Calculated properties

DFT-r2SCAN predicts that RbCoF₄ [P4/mbm] has a magnetic moment of 0.00 μB per atom.